compound	space group	case	method	remark	result
D019 InTi3	-	+1% strain applied along the [1-100] axis	DFT (PBEsol)	-	electronic DOS in a window of about ±0.2 eV centered on the Fermi energy 0.992 states/eV per atom; total energy per atom referenced to zero strain 0.395 meV atom⁻¹; uniaxial normal stress (compression negative) 1.267 GPa
trigonal V4Ti3Nb2	P-3m1	(0001)-plane biaxial strain: -1%	r2SCAN+SOC	-	electronic DOS in a window of about ±0.2 eV centered on the Fermi energy 1.245 states/eV per atom; total energy per atom referenced to zero strain 1.467 meV atom⁻¹; mean in-plane stress σ∥ (positive = tensile) -1.544 GPa
rhombohedral SnCaC2O6	R-3	(0001)-plane biaxial strain: -1.5%	G0W0+BSE	-	binding energy of the lowest Q = 0 exciton 0.875 eV; lowest optically allowed excitonic transition energy 5.062 eV; 589 nm refractive index with excitonic contributions included 1.918
Sc3Al	Pm-3m	-	SCAN	-	electronic DOS in a window of about ±0.2 eV centered on the Fermi energy 1.444 states/eV per atom; mean carrier speed at the Fermi energy 2.344 10⁵ m/s
rhombohedral In2Ga2BaO7	R32	-	DFT (PBEsol)	doubtful	hole eff. mass (directional harmonic avg.) 6.261 mₑ
orthorhombic CrSr2O3H	Immm	-	r2SCAN+rVV10	not the ground state	electronic DOS in a window of about ±0.2 eV centered on the Fermi energy 0.117 states/eV per atom; spin polarization near the Fermi level 100 %; highest spin moment of any atom 2.771 Bohr magnetons
ZrTiTa12W2	Fm-3	+2% uniaxial strain along [110]	DFT (PBEsol)	-	electronic DOS in a window of about ±0.4 eV centered on the Fermi energy 1.013 states/eV per atom; total energy per atom referenced to zero strain 2.748 meV atom⁻¹; uniaxial normal stress (compression negative) 2.565 GPa
orthorhombic Pt2W3Ta	Cmmm	-	DFT (r2SCAN)	-	K0 298 GPa